Calculated properties

Compound  Space group  System  Functional  Remark  Quadrupolar coupling constant C_Q of ⁵⁹Co [MHz]
hafnium(IV) silicate  I4_1/amd, #141  cobalt-on-hafnium substitution (CoHf), charge -3, spin 1, about C2v symmetry, nucleus: Co with 6 O at 2.15 to 2.28 Å, part of the defect and with the most spin  r2SCAN on HSE06 geometries  not checked against measurements  -41.5